Relaxed structures from a DFT study of these cases:
- an O vacancy with added F near the interface of amorphous Al2O3 on SnO(001)
- an O vacancy near the interface of amorphous Al2O3 on SnO(001)

They can include metastable forms and reference structures, such as a clean host or a free molecule. Learned potentials proposed many of the starting structures, and made any amorphous part.

A periodic cell (Al50O122Sn48), relaxed in HSE06+D3(BJ):
220
Lattice="10.7281 0 0 0 10.7281 0 0 0 28.4067" pbc="T T T"
Sn 9.925 4.685 1.645
Sn 1.714 1.991 1.711
Sn 7.059 1.969 1.68
Sn 4.519 4.62 1.664
Sn 7.124 7.377 1.653
Sn 9.66 10.079 1.673
Sn 1.794 7.416 1.826
Sn 4.261 9.999 1.874
O 8.527 3.346 2.719
O 8.583 6.035 2.742
O 5.614 0.604 2.83
O 0.263 0.69 2.819
O 3.21 6.016 2.776
O 5.897 5.969 2.807
O 5.671 8.648 2.83
O 0.311 8.745 2.802
O 8.289 0.682 2.916
O 3.165 3.319 2.85
O 5.844 3.284 2.925
O 0.469 3.371 2.932
O 0.553 6.066 2.869
O 8.363 8.717 2.893
O 2.926 0.639 2.962
O 2.995 8.671 3.104
Sn 7.23 4.665 3.936
Sn 4.409 1.99 4.036
Sn 9.742 2.026 3.982
Sn 1.845 4.665 4.001
Sn 4.486 7.268 4.027
Sn 9.781 7.367 3.966
Sn 7.018 10.031 4.013
Sn 1.571 10.069 4.068
Sn 1.75 1.876 6.484
Sn 7.096 1.944 6.471
Sn 4.544 4.569 6.473
Sn 9.905 4.575 6.46
Sn 1.767 7.224 6.461
Sn 7.128 7.314 6.474
Sn 4.352 9.947 6.49
Sn 9.691 9.94 6.468
O 3.187 3.198 7.549
O 3.196 5.886 7.549
O 8.553 5.952 7.502
O 0.316 0.514 7.578
O 5.68 0.597 7.552
O 8.362 0.595 7.6
O 8.546 3.269 7.578
O 0.523 5.876 7.649
O 5.878 5.955 7.632
O 0.332 8.565 7.56
O 5.694 8.636 7.63
O 2.995 0.518 7.659
O 0.488 3.192 7.68
O 5.867 3.277 7.725
O 3.02 8.556 7.654
O 8.382 8.635 7.689
Sn 9.782 1.877 8.741
Sn 7.24 4.629 8.747
Sn 4.439 7.237 8.745
Sn 9.81 7.239 8.745
Sn 1.649 9.886 8.723
Sn 4.436 1.897 8.776
Sn 1.861 4.536 8.757
Sn 7.035 9.989 8.775
Sn 1.709 1.588 11.103
Sn 1.742 7.005 11.246
Sn 4.267 9.766 11.164
Sn 9.883 4.462 11.262
Sn 7.186 7.191 11.297
Sn 9.623 9.761 11.264
Sn 4.685 4.633 11.534
Sn 7.27 1.985 11.677
O 8.619 5.897 12.11
O 2.974 0.33 12.166
O 0.31 0.376 12.208
O 3.047 5.673 12.299
O 3.057 8.395 12.307
O 8.352 0.327 12.383
O 0.325 8.37 12.352
O 8.927 3.021 12.462
O 0.472 5.655 12.504
O 5.723 6.263 12.47
O 0.977 2.906 12.573
O 8.377 8.433 12.611
O 5.628 9.161 12.634
O 3.88 3.277 12.934
Sn 9.782 7.053 13.328
O 6.219 1.363 13.354
Sn 1.76 9.846 13.477
Sn 10.13 1.795 13.631
Sn 2.106 4.327 13.578
Sn 4.559 7.511 13.702
Sn 7.084 10.129 13.82
Sn 4.454 1.766 14.377
O 10.474 4.537 15.641
Al 10.376 6.524 15.833
Sn 4.647 4.282 15.946
O 1.475 6.283 16.035
Al 1.396 4.542 16.422
O 3.071 8.822 16.465
O 0.093 8.21 16.661
O 8.959 6.051 16.942
Al 1.859 7.731 16.921
O 2.723 3.574 17.055
Al 9.609 4.405 17.153
O 8.947 0.097 17.341
O 0.586 1.853 17.332
O 8.645 3.03 17.644
Al 9.898 9.319 17.635
Al 3.879 9.831 17.571
O 5.756 4.038 17.782
O 3.386 0.749 17.909
Al 9.736 1.58 17.908
Al 2.222 2.074 17.86
O 0.382 4.731 18.048
O 8.337 8.58 17.971
O 5.68 9.452 17.978
Al 7.374 10.245 18.179
Al 8.409 6.888 18.382
Al 7.015 2.995 18.459
O 4.447 6.672 18.542
O 1.786 7.137 18.644
O 6.728 1.272 18.715
O 6.808 6.686 18.925
Al 5.568 7.96 18.978
Al 5.764 5.24 19.13
O 3.128 9.354 19.123
O 0.022 9.47 19.199
Al 0.55 5.95 19.351
O 9.644 1.276 19.62
O 9.504 6.21 19.58
O 2.255 2.006 19.695
Al 3.257 6.206 19.719
Al 3.051 0.309 19.835
O 7.083 4.14 19.821
Al 1.63 8.612 19.919
O 7.713 10.159 19.968
O 1.927 5.055 20.205
Al 9.578 10.112 20.448
Al 6.451 0.796 20.483
O 4.578 5.176 20.479
O 4.594 0.632 20.657
O 5.715 8.428 20.707
Al 2.129 3.358 20.839
O 0.583 7.315 20.761
O 3.027 7.405 21.04
Al 10.022 2.047 21.106
O 1.92 10.039 21.074
O 8.965 8.495 21.288
O 6.28 2.329 21.413
Al 9.443 6.711 21.35
Al 7.26 9.037 21.531
O 0.601 3.097 21.602
Al 7.271 3.919 21.604
O 10.089 0.421 21.842
O 3.592 3.2 21.821
O 8.877 3.19 21.807
O 7.886 5.834 21.89
Al 4.492 7.957 21.921
Al 4.659 1.833 21.974
Al 1.503 6.466 22.07
O 6.874 10.707 22.102
Al 4.357 4.872 22.264
O 10.6 5.626 22.333
O 5.012 6.524 22.739
Al 2.119 9.511 22.731
Al 10.132 3.943 22.915
O 2.642 5.322 22.896
O 6.036 4.35 23.01
O 3.878 9.251 22.957
Al 6.755 6.382 23.137
O 6.932 8.265 23.085
O 1.511 7.88 23.215
Al 7.39 0.632 23.618
Al 10.517 0.59 23.571
O 4.418 1.109 23.552
O 1.39 10.643 23.822
O 10.498 2.322 23.899
O 7.301 2.294 24.107
O 8.947 10.694 24.105
O 9.13 4.426 24.319
Al 4.679 10.001 24.361
O 4.013 3.701 24.629
Al 2.668 4.85 24.627
Al 5.876 3.372 24.675
O 7.166 6.655 24.834
O 6.423 10.419 24.817
Al 1.464 7.468 24.922
Al 6.945 8.463 24.892
Al 3.748 1.846 25.086
O 1.081 4.32 25.167
O 5.15 8.425 25.235
Al 8.404 3.007 25.401
O 2.901 6.458 25.398
O 10.685 6.739 25.428
Al 0.501 2.569 25.537
O 3.618 10.647 25.626
O 2.104 1.859 25.673
Al 10.096 5.049 25.679
Al 1.703 0.018 25.795
O 1.454 8.932 25.789
O 10.697 0.597 25.898
O 5.307 2.065 25.879
O 7.003 4.046 25.881
Al 9.094 10.61 25.89
O 8.48 8.876 26
Al 7.079 5.73 26.33
Al 4.333 7.234 26.285
Al 6.327 0.767 26.422
O 8.032 1.2 26.398
O 9.869 3.338 26.417
Al 9.607 7.568 26.638
O 8.79 5.99 26.828
O 5.556 6.237 26.957
O 3.436 8.264 27.414
Al 3.889 10.02 27.41
Al 1.612 8.701 27.585
O 5.533 10.526 27.57
O 2.128 10.426 27.66
O 10.689 8.172 27.839

A periodic cell (Al50O122Sn48, charge -1, net moment 1 μB), relaxed in HSE06+D3(BJ):
220
Lattice="10.7281 0 0 0 10.7281 0 0 0 28.4067" pbc="T T T"
Sn 7.079 2.008 1.749
Sn 4.516 4.681 1.742
Sn 9.916 4.78 1.725
Sn 7.113 7.405 1.728
Sn 9.662 10.168 1.742
Sn 1.733 2.104 1.781
Sn 1.775 7.528 1.893
Sn 4.261 10.059 1.915
O 8.538 3.4 2.773
O 3.192 6.115 2.814
O 5.63 0.629 2.888
O 0.278 0.814 2.862
O 5.883 5.992 2.899
O 8.568 6.087 2.859
O 0.533 6.191 2.939
O 5.654 8.672 2.865
O 8.35 8.772 2.929
O 0.301 8.867 2.878
O 2.945 0.734 3.007
O 8.308 0.734 3.012
O 5.855 3.308 2.976
O 3.178 3.414 2.956
O 0.485 3.495 2.988
O 2.98 8.769 3.167
Sn 7.222 4.699 4.025
Sn 4.423 2.045 4.11
Sn 9.758 2.116 4.057
Sn 1.842 4.78 4.08
Sn 4.467 7.339 4.094
Sn 9.77 7.463 4.051
Sn 7.012 10.072 4.08
Sn 1.577 10.184 4.135
Sn 7.173 1.928 6.524
Sn 1.803 1.986 6.536
Sn 4.595 4.607 6.529
Sn 9.961 4.658 6.522
Sn 1.798 7.346 6.525
Sn 7.161 7.304 6.535
Sn 4.373 9.968 6.53
Sn 9.725 10.024 6.534
O 5.732 0.56 7.605
O 0.36 0.66 7.611
O 8.619 3.283 7.598
O 3.233 5.977 7.589
O 8.6 5.974 7.636
O 5.711 8.607 7.627
O 0.345 8.701 7.621
O 3.043 0.609 7.706
O 5.935 3.247 7.722
O 0.567 3.344 7.722
O 3.251 3.291 7.658
O 5.921 5.929 7.716
O 0.561 6.021 7.718
O 8.397 8.658 7.726
O 8.408 0.609 7.758
O 3.039 8.651 7.762
Sn 4.495 1.911 8.815
Sn 9.836 1.962 8.823
Sn 7.29 4.602 8.805
Sn 1.913 4.659 8.808
Sn 4.477 7.284 8.806
Sn 9.841 7.335 8.814
Sn 1.681 10.017 8.81
Sn 7.047 9.993 8.84
Sn 4.653 4.56 11.104
Sn 1.951 1.796 11.201
Sn 10.082 4.468 11.185
Sn 7.172 7.132 11.234
Sn 1.869 7.25 11.216
Sn 9.769 9.943 11.236
Sn 7.208 1.877 11.31
Sn 4.428 9.839 11.284
O 0.45 0.521 12.246
O 3.281 5.878 12.222
O 8.855 3.126 12.326
O 3.537 3.205 12.333
O 8.662 5.798 12.293
O 5.799 0.387 12.374
O 0.799 3.186 12.379
O 5.957 5.72 12.419
O 0.623 5.885 12.413
O 5.748 8.448 12.376
O 0.335 8.555 12.366
O 3.131 0.538 12.537
O 8.42 8.438 12.511
O 3.048 8.55 12.533
O 8.486 0.434 12.554
Sn 9.873 7.135 13.311
Sn 2.094 4.488 13.449
Sn 7.285 4.305 13.476
Sn 4.657 1.829 13.561
Sn 10.011 1.816 13.556
Sn 4.508 7.132 13.572
Sn 7.112 9.829 13.585
Sn 1.731 9.931 13.589
O 10.498 4.551 15.624
Al 10.396 6.518 15.843
O 1.502 6.264 16.055
O 3.078 8.8 16.435
Al 1.375 4.54 16.515
O 0.092 8.201 16.654
O 8.952 6.052 16.912
Al 1.862 7.724 16.938
O 2.573 3.464 17.006
Al 9.552 4.385 17.101
O 8.881 0.049 17.321
O 0.554 1.595 17.343
O 8.647 2.981 17.604
Al 9.868 9.293 17.635
Al 3.863 9.782 17.591
O 5.811 4.035 17.688
Al 2.177 2 17.81
O 3.38 0.698 17.901
Al 9.69 1.52 17.902
O 8.31 8.541 17.967
O 5.653 9.409 17.982
O 0.298 4.713 18.056
Al 7.334 10.215 18.187
Al 6.969 2.984 18.39
Al 8.366 6.846 18.368
O 4.379 6.689 18.498
O 1.731 7.116 18.646
O 6.712 1.239 18.709
O 6.767 6.636 18.91
Al 5.737 5.149 19.023
Al 5.545 7.905 18.973
O 3.063 9.32 19.115
O 10.704 9.434 19.206
Al 0.502 5.926 19.358
O 9.579 1.231 19.621
O 9.463 6.202 19.582
O 2.209 1.954 19.676
Al 3.234 6.175 19.693
Al 3.014 0.285 19.814
O 7.077 4.086 19.816
Al 1.579 8.586 19.922
O 7.674 10.116 19.97
O 1.892 5.029 20.189
O 4.559 5.15 20.427
Al 9.537 10.089 20.449
Al 6.42 0.781 20.469
O 4.558 0.597 20.649
O 5.682 8.397 20.699
Al 2.094 3.319 20.797
O 0.545 7.289 20.771
O 2.992 7.364 21.034
Al 9.983 2.021 21.09
O 1.884 10.004 21.078
O 8.935 8.476 21.305
O 6.241 2.295 21.426
Al 9.412 6.692 21.352
Al 7.224 9.011 21.523
O 0.566 3.072 21.575
Al 7.24 3.885 21.576
O 10.064 0.4 21.839
O 3.555 3.176 21.794
O 8.844 3.153 21.818
O 7.866 5.811 21.894
Al 4.457 7.928 21.905
Al 4.616 1.803 21.96
Al 1.482 6.436 22.065
O 6.844 10.682 22.096
Al 4.333 4.849 22.212
O 10.576 5.596 22.332
O 4.983 6.495 22.716
Al 2.089 9.48 22.731
Al 10.104 3.916 22.903
O 2.625 5.295 22.889
O 6.003 4.325 22.996
O 3.849 9.219 22.953
Al 6.721 6.353 23.124
O 6.892 8.241 23.08
O 1.488 7.848 23.222
O 4.378 1.082 23.544
Al 7.362 0.612 23.606
Al 10.494 0.57 23.561
O 1.36 10.61 23.826
O 10.491 2.301 23.893
O 7.277 2.27 24.108
O 8.922 10.681 24.101
O 9.11 4.4 24.317
Al 4.65 9.978 24.352
O 3.985 3.67 24.633
Al 2.651 4.829 24.617
Al 5.848 3.349 24.66
O 7.131 6.629 24.825
O 6.396 10.397 24.808
Al 1.444 7.446 24.929
Al 6.914 8.437 24.882
Al 3.722 1.823 25.082
O 1.064 4.302 25.172
O 5.121 8.405 25.237
Al 8.376 2.989 25.398
O 2.882 6.435 25.401
O 10.663 6.718 25.434
Al 0.48 2.551 25.533
O 3.593 10.623 25.624
O 2.078 1.833 25.673
Al 10.075 5.027 25.674
O 1.435 8.906 25.803
Al 1.675 10.722 25.796
O 10.671 0.572 25.902
O 5.283 2.038 25.869
O 6.972 4.026 25.873
Al 9.067 10.589 25.884
O 8.453 8.853 25.992
Al 7.051 5.709 26.324
Al 4.307 7.218 26.294
Al 6.3 0.74 26.413
O 8.005 1.174 26.4
O 9.845 3.315 26.414
Al 9.581 7.548 26.64
O 8.761 5.97 26.82
O 5.534 6.222 26.96
O 3.414 8.247 27.43
Al 3.863 10.005 27.41
Al 1.582 8.691 27.608
O 5.507 10.506 27.568
O 2.107 10.415 27.664
O 10.656 8.159 27.842

A periodic cell (Al50FO122Sn48, charge -1), relaxed in r2SCAN+rVV10:
221
Lattice="10.7281 0 0 0 10.7281 0 0 0 28.4067" pbc="T T T"
Sn 7.061 1.936 1.701
Sn 1.718 2.008 1.74
Sn 4.499 4.584 1.694
Sn 9.912 4.713 1.677
Sn 7.134 7.341 1.677
Sn 9.675 10.104 1.691
Sn 1.803 7.418 1.849
Sn 4.276 9.963 1.889
O 8.511 3.344 2.723
O 5.89 5.912 2.82
O 3.202 5.992 2.817
O 8.571 6.031 2.83
O 5.692 8.59 2.843
O 0.333 8.783 2.807
O 5.635 0.552 2.864
O 0.274 0.727 2.857
O 5.822 3.232 2.937
O 3.148 3.303 2.917
O 0.455 3.41 2.943
O 0.538 6.099 2.912
O 8.385 8.719 2.888
O 2.94 0.628 2.974
O 8.303 0.68 2.973
O 3.013 8.653 3.149
Sn 9.739 2.049 4.021
Sn 7.213 4.628 3.976
Sn 9.793 7.396 4.013
Sn 4.409 1.953 4.08
Sn 1.831 4.678 4.054
Sn 4.495 7.237 4.068
Sn 7.032 9.999 4.051
Sn 1.583 10.079 4.107
Sn 1.72 1.899 6.545
Sn 7.106 1.859 6.543
Sn 9.92 4.617 6.54
Sn 7.156 7.26 6.54
Sn 4.53 4.526 6.551
Sn 1.792 7.268 6.571
Sn 4.339 9.858 6.551
Sn 9.7 9.968 6.562
O 5.676 0.476 7.624
O 8.541 3.244 7.601
O 5.711 8.519 7.61
O 0.351 8.634 7.63
O 2.989 0.515 7.706
O 0.311 0.587 7.664
O 3.167 3.185 7.661
O 5.851 3.163 7.745
O 0.488 3.279 7.696
O 5.906 5.848 7.68
O 3.206 5.879 7.659
O 8.572 5.93 7.687
O 0.527 5.962 7.744
O 8.356 0.562 7.772
O 3.037 8.564 7.812
O 8.407 8.61 7.751
Sn 4.41 1.816 8.816
Sn 7.236 4.552 8.807
Sn 9.761 1.917 8.86
Sn 1.872 4.558 8.863
Sn 4.496 7.176 8.87
Sn 9.831 7.28 8.854
Sn 1.66 9.936 8.854
Sn 7.016 9.932 8.884
Sn 4.806 4.205 11.202
Sn 1.767 1.739 11.274
Sn 7.039 1.88 11.251
Sn 9.999 4.482 11.27
Sn 1.971 7.096 11.291
Sn 7.116 7.106 11.322
Sn 9.597 9.998 11.266
Sn 4.323 9.74 11.389
O 0.226 0.566 12.33
O 0.33 8.589 12.251
O 0.643 3.199 12.443
O 8.556 3.22 12.424
O 3.307 5.732 12.367
O 8.697 5.904 12.354
O 2.882 0.331 12.497
O 5.591 0.405 12.506
O 3.453 2.985 12.488
O 6.036 5.558 12.528
O 0.634 5.884 12.466
O 5.719 8.372 12.479
O 8.398 8.531 12.539
O 8.302 0.483 12.62
O 3.029 8.398 12.687
Sn 9.915 7.241 13.319
Sn 2.076 4.392 13.519
Sn 9.759 1.826 13.628
Sn 1.57 9.807 13.615
Sn 4.494 6.988 13.696
Sn 7.003 9.857 13.669
Sn 4.296 1.54 13.842
F 6.117 2.827 13.827
Sn 7.458 4.567 13.797
O 10.514 4.617 15.578
Al 10.434 6.574 15.832
O 1.544 6.306 16.019
O 3.119 8.846 16.39
Al 1.414 4.571 16.461
O 0.135 8.236 16.652
O 8.976 6.111 16.886
Al 1.913 7.76 16.913
O 2.628 3.55 17.052
Al 9.562 4.433 17.051
O 8.914 0.096 17.282
O 0.596 1.658 17.288
O 8.664 3.021 17.548
Al 3.895 9.839 17.548
O 5.839 4.09 17.637
Al 9.899 9.34 17.604
Al 9.726 1.573 17.847
Al 2.216 2.057 17.795
O 3.418 0.753 17.884
O 8.338 8.589 17.943
O 0.312 4.746 18.011
O 5.677 9.455 17.954
Al 7.359 10.261 18.146
Al 6.992 3.025 18.338
Al 8.387 6.892 18.347
O 4.398 6.726 18.462
O 1.759 7.142 18.62
O 6.73 1.282 18.669
O 6.787 6.684 18.895
Al 5.559 7.95 18.945
Al 5.761 5.19 18.987
O 3.082 9.357 19.074
O 0.004 9.479 19.182
Al 0.517 5.949 19.32
O 9.608 1.29 19.572
O 9.478 6.227 19.56
O 2.216 1.983 19.663
Al 3.25 6.2 19.654
Al 3.036 0.318 19.789
O 7.105 4.121 19.776
Al 1.601 8.617 19.896
O 7.698 10.164 19.94
O 1.905 5.057 20.171
Al 6.446 0.825 20.437
O 4.585 5.185 20.402
Al 9.555 10.127 20.417
O 4.582 0.623 20.629
O 0.56 7.321 20.747
O 5.697 8.44 20.678
Al 2.112 3.35 20.785
Al 10.001 2.073 21.048
O 3.01 7.394 21.004
O 1.906 10.037 21.06
Al 9.433 6.727 21.331
O 8.955 8.515 21.28
O 6.259 2.339 21.4
Al 7.262 3.929 21.544
Al 7.242 9.046 21.506
O 0.591 3.1 21.584
O 10.071 0.447 21.806
O 3.578 3.207 21.78
O 8.863 3.193 21.804
Al 4.638 1.83 21.945
O 7.879 5.847 21.87
Al 4.469 7.963 21.881
Al 1.498 6.468 22.043
O 6.869 10.721 22.079
Al 4.355 4.884 22.194
O 10.592 5.63 22.327
O 4.999 6.534 22.704
Al 2.104 9.522 22.718
Al 10.121 3.948 22.906
O 2.641 5.325 22.872
O 3.866 9.253 22.94
O 6.027 4.363 22.987
Al 6.742 6.38 23.119
O 6.923 8.275 23.072
O 1.5 7.886 23.202
Al 10.51 0.61 23.52
O 4.396 1.112 23.536
Al 7.395 0.638 23.596
O 1.373 10.652 23.821
O 10.496 2.329 23.909
O 7.299 2.298 24.099
O 8.959 10.707 24.104
O 9.121 4.435 24.319
Al 4.672 10.006 24.342
O 4.005 3.702 24.627
Al 2.663 4.855 24.602
Al 5.872 3.383 24.652
O 7.154 6.655 24.826
O 6.421 10.426 24.803
Al 1.451 7.479 24.911
Al 6.94 8.467 24.879
Al 3.743 1.857 25.079
O 1.078 4.328 25.167
O 5.141 8.428 25.228
Al 8.397 3.011 25.402
O 2.892 6.466 25.382
O 10.674 6.752 25.434
Al 0.495 2.571 25.554
O 3.61 10.642 25.621
O 2.103 1.865 25.682
Al 10.091 5.058 25.679
Al 1.694 0.027 25.802
O 1.436 8.94 25.794
O 5.305 2.063 25.867
O 6.991 4.05 25.878
Al 9.103 10.623 25.895
O 10.7 0.616 25.953
O 8.476 8.886 26.004
Al 7.07 5.733 26.33
Al 4.322 7.232 26.274
Al 6.327 0.768 26.413
O 8.031 1.213 26.395
O 9.86 3.351 26.427
Al 9.597 7.576 26.652
O 8.778 5.997 26.834
O 5.543 6.237 26.959
O 3.428 8.261 27.411
Al 3.891 10.017 27.4
Al 1.606 8.704 27.592
O 5.538 10.518 27.565
O 2.134 10.428 27.674
O 10.683 8.174 27.862

A periodic cell (Al50FO122Sn48, net moment 1 μB), relaxed in r2SCAN+rVV10:
221
Lattice="10.7281 0 0 0 10.7281 0 0 0 28.4067" pbc="T T T"
Sn 7.058 1.944 1.692
Sn 1.72 1.986 1.728
Sn 4.51 4.575 1.687
Sn 9.926 4.711 1.665
Sn 7.143 7.354 1.668
Sn 9.684 10.096 1.677
Sn 1.819 7.392 1.845
Sn 4.285 9.947 1.883
O 8.515 3.357 2.72
O 5.903 5.918 2.81
O 3.218 5.966 2.83
O 8.586 6.044 2.814
O 0.345 8.768 2.801
O 5.634 0.556 2.862
O 0.275 0.71 2.866
O 3.151 3.28 2.907
O 0.458 3.393 2.944
O 0.553 6.083 2.926
O 5.708 8.594 2.869
O 8.398 8.73 2.896
O 2.939 0.606 2.974
O 8.302 0.693 2.96
O 5.828 3.236 2.958
O 3.023 8.626 3.162
Sn 9.739 2.046 4.006
Sn 7.226 4.64 3.96
Sn 1.842 4.655 4.045
Sn 9.805 7.394 3.999
Sn 7.04 10.011 4.041
Sn 4.408 1.941 4.068
Sn 4.509 7.224 4.065
Sn 1.587 10.06 4.094
Sn 1.715 1.888 6.539
Sn 7.089 1.892 6.526
Sn 4.535 4.52 6.535
Sn 9.916 4.619 6.526
Sn 7.168 7.279 6.532
Sn 4.347 9.865 6.541
Sn 1.805 7.253 6.555
Sn 9.709 9.974 6.551
O 5.67 0.497 7.618
O 8.528 3.272 7.6
O 0.367 8.624 7.627
O 2.981 0.494 7.691
O 0.302 0.582 7.691
O 8.345 0.595 7.747
O 3.153 3.175 7.655
O 0.469 3.262 7.73
O 0.545 5.943 7.749
O 3.219 5.862 7.655
O 5.911 5.871 7.666
O 8.585 5.96 7.666
O 5.736 8.55 7.661
O 5.84 3.183 7.78
O 3.061 8.539 7.813
O 8.417 8.64 7.769
Sn 4.404 1.816 8.817
Sn 9.756 1.928 8.832
Sn 1.87 4.551 8.84
Sn 7.236 4.577 8.805
Sn 4.5 7.178 8.846
Sn 9.846 7.283 8.84
Sn 1.67 9.922 8.842
Sn 7.022 9.952 8.851
Sn 4.675 4.354 11.24
Sn 1.753 1.735 11.293
Sn 9.971 4.477 11.274
Sn 1.945 7.131 11.28
Sn 7.131 7.152 11.334
Sn 9.641 9.972 11.272
Sn 7.029 1.865 11.369
Sn 4.342 9.757 11.407
O 3.324 5.727 12.339
O 0.373 8.554 12.262
O 0.232 0.528 12.381
O 8.535 3.248 12.446
O 8.695 5.927 12.363
O 2.89 0.332 12.513
O 5.587 0.439 12.53
O 3.395 2.993 12.455
O 0.582 3.169 12.482
O 6.032 5.607 12.508
O 0.644 5.867 12.461
O 5.752 8.419 12.529
O 8.281 0.518 12.553
O 8.449 8.566 12.577
O 3.05 8.391 12.687
Sn 9.935 7.234 13.349
Sn 2.023 4.408 13.534
Sn 9.783 1.852 13.647
F 6.085 2.881 13.598
Sn 1.584 9.8 13.648
Sn 4.488 7.027 13.719
Sn 7.03 9.874 13.691
Sn 4.255 1.571 13.84
Sn 7.449 4.617 13.797
O 10.521 4.607 15.596
Al 10.446 6.567 15.868
O 1.555 6.294 16.035
O 3.13 8.834 16.381
Al 1.409 4.568 16.514
O 0.145 8.231 16.655
O 8.98 6.101 16.897
Al 1.927 7.752 16.934
O 2.634 3.526 17.025
Al 9.562 4.423 17.074
O 8.919 0.084 17.284
O 0.593 1.661 17.278
O 8.663 3.008 17.547
O 5.846 4.078 17.638
Al 9.902 9.329 17.618
Al 3.9 9.827 17.553
Al 2.218 2.042 17.793
O 3.421 0.743 17.869
Al 9.727 1.561 17.854
O 8.341 8.576 17.944
O 0.314 4.741 18.03
O 5.68 9.441 17.954
Al 7.362 10.251 18.157
Al 6.993 3.011 18.348
Al 8.386 6.883 18.363
O 4.39 6.722 18.463
O 1.755 7.134 18.63
O 6.732 1.269 18.673
O 6.784 6.672 18.894
Al 5.765 5.175 18.995
Al 5.558 7.939 18.952
O 3.074 9.35 19.068
O 0.005 9.467 19.192
Al 0.52 5.946 19.347
O 9.612 1.282 19.576
O 9.478 6.215 19.571
O 2.22 1.974 19.656
Al 3.256 6.191 19.668
Al 3.035 0.309 19.796
O 7.109 4.11 19.78
Al 1.605 8.607 19.91
O 7.701 10.153 19.946
O 1.913 5.044 20.17
Al 6.448 0.815 20.445
O 4.592 5.18 20.409
Al 9.556 10.114 20.431
O 4.583 0.614 20.63
O 5.698 8.431 20.683
Al 2.113 3.338 20.788
O 0.562 7.31 20.758
O 3.011 7.391 21.009
Al 10 2.066 21.054
O 1.912 10.031 21.065
Al 9.428 6.716 21.346
O 8.955 8.504 21.289
O 6.26 2.33 21.403
Al 7.241 9.037 21.517
O 0.591 3.091 21.583
Al 7.262 3.92 21.553
O 10.072 0.439 21.811
O 3.579 3.199 21.782
O 8.863 3.185 21.812
Al 4.639 1.823 21.949
O 7.875 5.839 21.877
Al 4.471 7.955 21.891
Al 1.496 6.463 22.061
O 6.87 10.713 22.086
Al 4.355 4.874 22.203
O 10.591 5.622 22.336
O 4.997 6.525 22.714
Al 2.107 9.519 22.727
Al 10.12 3.939 22.916
O 2.64 5.318 22.877
O 3.868 9.246 22.946
O 6.028 4.354 22.994
Al 6.74 6.371 23.13
O 6.919 8.267 23.081
O 1.5 7.883 23.211
Al 10.509 0.607 23.526
O 4.399 1.105 23.539
Al 7.395 0.635 23.603
O 1.373 10.649 23.827
O 10.5 2.326 23.914
O 7.301 2.294 24.109
O 8.959 10.704 24.111
O 9.121 4.431 24.329
Al 4.676 10.002 24.343
O 4.006 3.699 24.629
Al 2.663 4.851 24.61
Al 5.873 3.378 24.66
O 7.153 6.65 24.837
O 6.423 10.422 24.812
Al 1.452 7.475 24.92
Al 6.941 8.462 24.889
Al 3.742 1.857 25.079
O 1.078 4.325 25.177
O 5.143 8.427 25.242
Al 8.396 3.009 25.413
O 2.894 6.463 25.39
O 10.677 6.748 25.45
Al 0.495 2.569 25.561
O 3.608 10.635 25.619
O 2.104 1.862 25.687
Al 10.093 5.054 25.688
Al 1.691 0.028 25.799
O 1.429 8.939 25.799
O 5.303 2.059 25.872
O 6.99 4.046 25.889
Al 9.103 10.621 25.901
O 10.7 0.615 25.963
O 8.479 8.883 26.017
Al 7.07 5.73 26.34
Al 4.324 7.226 26.283
Al 6.325 0.765 26.419
O 8.029 1.208 26.41
O 9.861 3.347 26.438
Al 9.6 7.574 26.665
O 8.778 5.996 26.851
O 5.548 6.239 26.981
O 3.425 8.257 27.417
Al 3.89 10.012 27.381
Al 1.606 8.707 27.588
O 5.53 10.525 27.58
O 2.139 10.427 27.681
O 10.688 8.17 27.882
